Relaxed structures from a DFT study of a free-standing (100) film of 8 cation layers cut from tetragonal (P42/nmc) ZrO2; indexed on a 3.6 × 3.6 × 5.2 Å cell, at +1.5% biaxial strain, bare

They can include metastable forms, forms that only their symmetry keeps from distorting, and reference structures, such as a clean host or a free molecule. Many lattices were held, and may come from another functional. Learned potentials proposed many of the starting structures, and made any amorphous part.

A film (32 O and 16 Zr atoms), relaxed in r2SCAN+rVV10:
48
Lattice="5.2819 0 0 0 7.2973 0 0 0 27.7" pbc="T T F"
O 3.294 2.045 6.991
O 0.816 6.405 7.172
Zr 2.296 0.334 7.738
O 3.327 5.528 7.715
O 0.978 1.933 7.79
Zr 2.394 3.62 7.753
Zr 5.057 5.892 8.787
O 0.688 4.098 8.877
O 3.837 0.407 9.217
O 3.406 3.292 9.449
Zr 5.186 2.093 9.466
O 1.239 0.1 9.586
O 4.172 5.607 10.839
O 1.106 2.506 11.022
Zr 2.793 7.215 11.133
O 1.647 5.397 11.33
Zr 2.804 3.736 11.408
O 3.887 1.728 11.517
O 1.203 0.289 12.526
Zr 0.156 5.584 12.715
O 4.185 3.91 12.948
Zr 0.171 2.003 12.983
O 3.76 6.835 13.067
O 1.531 3.6 13.219
O 4.038 1.85 14.55
O 0.947 5.929 14.56
Zr 2.661 7.192 14.758
O 1.392 1.564 14.877
Zr 2.737 3.425 14.937
O 3.555 5.248 15.283
O 1.01 3.718 16.151
O 3.985 0.101 16.368
Zr 0.017 5.465 16.44
Zr 0.057 1.746 16.581
O 3.767 3.139 16.83
O 1.313 7.073 16.786
O 1.553 1.929 18.134
O 4.23 5.46 18.332
Zr 2.815 7.133 18.256
O 4.373 1.279 18.546
O 1.65 5.193 18.501
Zr 2.864 3.492 18.72
O 2.132 0.311 20.004
Zr 0.491 1.481 19.993
Zr 0.239 5.106 19.989
O 4.28 3.479 20.123
O 1.503 3.335 20.357
O 5.073 6.877 20.709

A film (32 O and 16 Zr atoms), relaxed in r2SCAN+rVV10:
48
Lattice="5.2819 0 0 0 7.2973 0 0 0 26.9" pbc="T T F"
O 0.285 1.826 6.989
O 2.73 1.827 7.045
O 0.285 5.475 6.989
O 2.73 5.476 7.045
Zr 1.415 0.002 7.378
Zr 1.415 3.65 7.378
Zr 4.123 1.827 8.492
Zr 4.123 5.476 8.492
O 5.254 0.002 8.771
O 5.255 3.651 8.771
O 2.723 0.003 8.909
O 2.723 3.652 8.909
O 3.769 1.827 10.634
O 3.769 5.476 10.634
O 1.24 1.828 10.782
O 1.24 5.477 10.782
Zr 2.249 0.004 10.988
Zr 2.249 3.652 10.988
Zr 5.009 1.829 12.255
Zr 5.009 5.477 12.255
O 0.751 0.004 12.473
O 0.751 3.653 12.473
O 3.502 0.004 12.577
O 3.502 3.653 12.577
O 4.479 1.828 14.322
O 4.479 5.477 14.322
O 1.949 1.83 14.427
O 1.948 5.478 14.427
Zr 2.971 0.005 14.644
Zr 2.971 3.654 14.644
Zr 0.448 1.831 15.912
Zr 0.448 5.48 15.912
O 1.458 0.006 16.117
O 1.458 3.654 16.117
O 4.21 0.004 16.266
O 4.21 3.653 16.266
O 5.258 1.829 17.99
O 5.258 5.478 17.991
O 2.726 1.83 18.129
O 2.726 5.479 18.128
Zr 3.857 0.005 18.407
Zr 3.857 3.653 18.407
Zr 1.284 1.83 19.522
Zr 1.285 5.479 19.522
O 2.415 0.005 19.911
O 5.252 0.006 19.852
O 2.415 3.655 19.911
O 5.252 3.653 19.852
